Calculated properties

Crystal; System; Method; Remark; Result
otherwise H-covered Si(001)-2×1 with unrebonded SB steps; reaction SiHCl3(g) → SiHCl2* + Cl* (dissociative adsorption) at two neighbouring atoms of a step's edge (bare Si and bare Si), 4.73 nm² cell; r2SCAN+rVV10; -; "zero-point correction to Ea from the adsorbed state -0.02 eV; zero-point vibrational contribution to the energy of the activated complex, relative to the separated reactants -0.01 eV; ZPE correction to the adsorption energy of the unreacted adsorbed state 0.01 eV; ΔE_ZPE of the product state, referenced to the separated reactants 0.03 eV"
non-crystalline SiO2 with 4.1 surface OH per nm²; reaction O-H* + SiH3(NiPr2) → O-SiH3* + HNiPr2 (first ligand exchange), 1.45 nm² cell; r2SCAN+rVV10; "one patch of a glass that a learned potential made; the reference surface relaxed to a lower form"; "zero-point correction to Ea from the adsorbed state 0.09 eV; zero-point vibrational contribution to the energy of the activated complex, relative to the separated reactants 0.09 eV; ZPE correction to the adsorption energy of the unreacted adsorbed state 0.00 eV; ΔE_ZPE of the overall reaction, from separated reactants to separated products 0.04 eV"
Cl-covered Si(001)-2×1, strained by −3.0% in its plane; "reaction Ge (second layer) + Si (top layer) → Ge (top layer) + Si (second layer) (direct exchange between the top two layers; the two bonded atoms swap places directly, with no adatom or vacancy to help), 2.22 nm² cell"; r2SCAN+rVV10; a structure isn't fully relaxed; ZPE correction to the barrier -0.06 eV